Calculated properties

Compound	Space group	System	Functional	Result
AgCuPS4	I-4	-4.5% biaxial strain in the (001) plane, other dimensions held	r2SCAN+rVV10	density of states within about 0.2 eV of the Fermi energy 0.692 states/eV per atom; strain energy per atom 26.62 meV/atom; mean in-plane normal stress in the tension-positive convention -4.739 GPa
Sc4Au3In	R-3m, rhombohedral	under 3 GPa pressure	LDA+SOC	density of states within about 0.2 eV of the Fermi energy 0.834 states/eV per atom
InLaYAl	F-43m, cubic	-	GGA-PBEsol	density of states within about 0.2 eV of the Fermi energy 0.468 states/eV per atom; mean Fermi speed 4.356 10⁵ m/s
CaRh3InGe	P-6m2, hexagonal	-	LDA (VWN)	density of states within about 0.2 eV of the Fermi energy 0.542 states/eV per atom
VRu5	Cmmm, orthorhombic	-	r²SCAN	density of states within about 0.2 eV of the Fermi energy 1.040 states/eV per atom
Hf3SnH	Pm-3m, cubic	-	PBEsol+SOC	density of states within about 0.2 eV of the Fermi energy 0.931 states/eV per atom
LuTi2Ga4	I4/mmm, tetragonal	+3.6% [001] uniaxial strain, lateral dimensions fixed	rMS-RPBEl	density of states within about 0.2 eV of the Fermi energy 0.829 states/eV per atom; strain energy per atom 12.68 meV/atom; σ_uniaxial (tensile > 0) 5.469 GPa
Pt2CuGa2	P-3m1, trigonal	-	HSE06	density of states within about 0.2 eV of the Fermi energy 0.330 states/eV per atom
MgCuAl	Imma, orthorhombic	-	r2SCAN-L	density of states within about 0.2 eV of the Fermi energy 0.233 states/eV per atom
InAlSb2	C222, orthorhombic	cell parameters taken from InGaSb2	GGA-PBEsol	density of states within about 0.2 eV of the Fermi energy 0.374 states/eV per atom; mean Fermi speed 10.30 10⁵ m/s
Ta2PdAuAl2	C2/m, monoclinic	-	r²SCAN	density of states within about 0.2 eV of the Fermi energy 0.548 states/eV per atom
YNiMnZn	R3m	-	r²SCAN	density of states within about 0.2 eV of the Fermi energy 0.513 states/eV per atom; mean Fermi speed 3.706 10⁵ m/s; spin polarization near the Fermi level 8.43 %; maximum site-projected spin moment 3.843 μB
PdPtGe	F-43m	-	SCAN	density of states within about 0.2 eV of the Fermi energy 0.460 states/eV per atom; mean Fermi speed 6.320 10⁵ m/s
BaMgAl3	I-4m2, tetragonal	cell parameters taken from BaMgGa3	WC	density of states within about 0.2 eV of the Fermi energy 0.366 states/eV per atom
C11b Cr2Al	I4/mmm, tetragonal	biaxially strained by -0.8% in the (110) plane	MS2	density of states within about 0.2 eV of the Fermi energy 0.705 states/eV per atom; mean Fermi speed 3.308 10⁵ m/s; strain energy per atom 2.096 meV/atom; mean in-plane normal stress in the tension-positive convention -3.360 GPa
SrZnPt2Sn	I-4m2, tetragonal	-	SCAN	density of states within about 0.2 eV of the Fermi energy 0.433 states/eV per atom
YNi2In	R-3m, rhombohedral	-	HSE06	density of states within about 0.2 eV of the Fermi energy 0.473 states/eV per atom; mean Fermi speed 6.221 10⁵ m/s; Hill shear modulus 38.64 GPa; Young's modulus (Voigt–Reuss–Hill average) 99.89 GPa; C11 174.2 GPa; C12 86.28 GPa
HfCuGe	P63/mmc	-	r2SCAN+SOC	density of states within about 0.2 eV of the Fermi energy 0.328 states/eV per atom
TaPt2Cu	Pmmm	-	GGA-PBEsol	density of states within about 0.2 eV of the Fermi energy 0.459 states/eV per atom; mean Fermi speed 6.025 10⁵ m/s
VWS2Te2	P-6m2, hexagonal	-	r2SCAN+rVV10+SOC	density of states within about 0.2 eV of the Fermi energy 0.453 states/eV per atom; maximum site-projected spin moment 1.270 μB; largest single-atom μ_orb (magnitude) 0.012 μB
BaAu2Ni	R-3m, rhombohedral	-	r2SCAN+rVV10+SOC	density of states within about 0.2 eV of the Fermi energy 0.646 states/eV per atom; mean Fermi speed 4.152 10⁵ m/s
TiMo4	R-3m, rhombohedral	cell parameters taken from CrMo4	PBEsol+SOC	density of states within about 0.2 eV of the Fermi energy 0.533 states/eV per atom
cobalt diboride	Pmmn, orthorhombic	-	MS-B86bl	density of states within about 0.2 eV of the Fermi energy 0.642 states/eV per atom
Y3Au2In	P4/mmm	-2% biaxial strain in the (100) plane	r2SCAN+SOC	density of states within about 0.2 eV of the Fermi energy 0.562 states/eV per atom; strain energy per atom 6.864 meV/atom; mean in-plane normal stress in the tension-positive convention -2.187 GPa